With r2SCAN meta-GGA, we obtain for a neutral Pd interstitial in YPd₂Sn (P6₃/mmc) (32-atom supercell) a N(E) within ~0.4 eV of E_F of 0.472 states/eV per atom.
Calculations on FeTi2O5 (P-1) with HSE06 hybrid DFT (remark: doubtful) yield a theoretical widest band gap in the vicinity of the Fermi level of 1.674 eV.
Calculations on Sb at the Te position (next to 3 Cd and 1 Zn) in ordered Cd₀.₂Zn₀.₈Se₀.₄Te₀.₆ (Cm) (1 out of 9) with SevenNet-l3i5 (machine-learned potential) yield a substitutional energy of 1.13 eV.
Calculations on Pd substituting for Li in LiMnBO3 (P-6) (1 in 6) with BEEF-vdW (remark: not the ground state) yield a total spin magnetic moment of the cell of 29 μ_B and a max. atomic spin moment m_s of 4.491 μ_B.
With r2SCAN meta-GGA, we obtain for a neutral vacancy on the Ta sublattice (site 3 of 7) in Ta₁₃W₃ (Amm2) (32-atom supercell) a N(E) within ~0.4 eV of E_F of 1.035 states/eV per atom.
Calculations on the (110) Fe₃CoPt₄ surface (P4/mmm) (d_slab = 7.6 Å) with PET-OMat-S (machine-learned potential) yield a surface energy of 2.18 J m-2.
With HSE12, we obtain for VSeSH (Pm) a theoretical band gap E_g of 1.65 eV.
Calculations on the (110) CdSn₃Te₄ surface (P4/mmm) (d_slab = 12.4 Å) with DFT (PBEsol) yield a theoretical band gap E_g of 0.00 eV. Experiment gives CdSn3Te4 (rock salt, Fm-3m) an optical gap of 0.8 eV (film, 298 K, direct, approximate, optical transmission).
Calculations on RhTaO₄ (P2/c) with DFT (PBEsol) yield a mean atomic volume of 10.9 A^3/atom.
With PET-OMat-S (machine-learned potential), we obtain for In₄Al₇GeAs₁₀Sb₂ (Pm) (near pair) a pair binding energy (negative = bound) of -0.015 eV.
With DFT (PBEsol), we obtain for a neutral vacancy on the Ru sublattice in Sc₄RuInGa₂ (R-3m) (32-atom supercell, referenced to the pure elements) a formation energy of 1.36 eV.
With HSE06 hybrid DFT, we obtain for the (10-11) surface of ScCo6Ge6 (P6/mmm) (7.5 Å film) (remark: doubtful: it includes the strain energy of another functional's geometry) a surface energy of 1.90 J m-2.
With DFT (PBEsol), we obtain for a neutral vacancy on the In sublattice (site 3 of 5) in In₅GaP₄Sb₂ (P3m1) (36-atom supercell, referenced to the pure elements) a formation energy of 1.02 eV.
With DFT-LDA, we obtain for N substituting for S (next to 3 Mo) in TiMo3S2Se6 (Cm) (1 in 4) a N(E) within ~0.4 eV of E_F of 0.397 states/eV per atom.
Calculations on Hf₆CuAs₂ (P-62m) with r2SCAN meta-GGA yield a N(E) within ~0.2 eV of E_F of 0.641 states/eV per atom.
With MS1, we obtain for the (11-20) Pb₂CdSeTe₂ surface (P3m1) (d_slab = 8.7 Å) a theoretical band gap E_g of 1.05 eV.
Calculations on Mn substituting for Ni (site 3 of 4) in Ni5Sb2 (P-1) (1 in 20) with r2SCAN meta-GGA yield a N(E) within ~0.4 eV of E_F of 0.699 states/eV per atom, a near-E_F spin polarization of -4.59 %, a total spin magnetic moment of the cell of 4.604 μ_B and a max. atomic spin moment m_s of 3.814 μ_B.
Calculations on the (100) surface of MgZn2Te3 (I-4m2) (10.9 Å film) with r²SCAN+D4 yield a valence band maximum below the vacuum level of 5.59 eV.
Calculations on the neutral H interstitial in CsNaPbF₆ (P312) (27-atom supercell) with HSE06 hybrid DFT yield a largest atomic shift in the host crystal of 1.879 Å.
With HSE06 hybrid DFT, we obtain for a (11-20) thin film of PbSnTe₂ (slab thickness ca. 9 Å, Miller indices {110} in the underlying cubic lattice, Se substitution at the outermost Te positions) a theoretical direct gap E_g,dir of 1.187 eV.
Calculations on Zr at the Nb position in NbVInC (P-3m1) (1 out of 8) with optB88-vdW yield a N(E) within ~0.4 eV of E_F of 0.590 states/eV per atom.
Calculations on As at the O position in rutile IrO₂ (1 out of 16) with DFT (PBEsol) yield a substitutional energy of 4.07 eV.
With r2SCAN meta-GGA, we obtain for a neutral As interstitial in Sr₂As (I4/mmm) (30-atom supercell) a largest atomic shift in the host crystal of 1.180 Å.
Calculations on the (110) NbV₅W₄ surface (P4/mmm) (d_slab = 6.5 Å) with MS-B86bl (remark: doubtful: it includes the strain energy of another functional's geometry) yield a surface energy of 3.02 J m-2.